First-principles data

[DFT (PBE)] TiNbN2 (P-6m2): heat of formation = -1.38 eV/atom
[DFT (PBE)] Pr2Co15Ga2 (R-3m, No. 166): heat of formation = -0.06 eV/atom
[DFT (PBE)] SnO2 (P3121): heat of formation = -1.33 eV/atom [experiment: SnO2 (P42/mnm): formation enthalpy -577.6 kJ/mol (298 K)]
[DFT (PBE)] ZrSSe (R3m, No. 160) (remark: doubtful: it includes the strain energy of another functional's geometry): heat of formation = -1.27 eV/atom
[PBE+D3(BJ)] TaPF (P3m1, No. 156): heat of formation = -0.98 eV/atom
[MACE-MPA-0 (machine-learned potential)] Ag7CuNi4Sn4 (Pm): heat of formation = 0.02 eV/atom
[PET-OMAD-S (machine-learned potential)] NbSiC2 (Pm): heat of formation = 0.10 eV/atom
[r2SCAN meta-GGA] LaAu3InAl (P2/m) (remark: doubtful: it includes the strain energy of another functional's geometry): heat of formation = -0.65 eV/atom
[optB86b-vdW] CoIrAl2 (P4/mmm) (remark: doubtful: it includes the strain energy of another functional's geometry): heat of formation = -0.78 eV/atom
[DFT-LDA] ScAlO3 (R32, No. 155) (remark: doubtful: it includes the strain energy of another functional's geometry): heat of formation = -3.57 eV/atom
[DFT (PBEsol)] Cu2PbGeO4 (P-3m1) (remark: doubtful: it includes the strain energy of another functional's geometry): heat of formation = -0.71 eV/atom
[MACE-MPA-0 (machine-learned potential)] Li2PbO2 (C2/c, No. 15): heat of formation = -1.53 eV/atom
[SevenNet-0 (machine-learned potential)] AgIn2Sn2 (I4mm, No. 107): heat of formation = 0.00 eV/atom
[DFT (PBE)] TaTi2C2Si (P-6m2, No. 187): heat of formation = -0.81 eV/atom
[revTPSS] Cs2AgAlH6 (Fm-3m, No. 225): heat of formation = -0.10 eV/atom
[DFT-LDA] MgCd2Zn3Se6 (P31m, No. 157): heat of formation = -0.69 eV/atom
[DFT (PBE)] Ag2PdPbO4 (I-4m2, No. 119): heat of formation = -0.37 eV/atom
[rev-vdW-DF2] PbSiN2 (P-6m2, No. 187): heat of formation = 1.00 eV/atom
[rSCAN] CoFe (R-3m, No. 166) (remark: doubtful: it relaxed to a cell whose proportions differ from the given one's by over 8%): heat of formation = 0.00 eV/atom
[DFT (PBE)] ordered VMoGe1.5Si2.5 (Amm2, No. 38): heat of formation = -0.27 eV/atom
[MACE-MPA-0+D3(BJ) (machine-learned potential)] InNbO4 (Pban): heat of formation = -2.30 eV/atom
[DFT (PBE)] Pt3Cu (Pmmm, No. 47): heat of formation = -0.06 eV/atom
[WC] Ba2ZrSnO6 (Fm-3m, No. 225): heat of formation = -2.94 eV/atom
[r2SCAN meta-GGA] TiWO5 (Amm2, No. 38) (remark: doubtful: it includes the strain energy of another functional's geometry): heat of formation = -2.62 eV/atom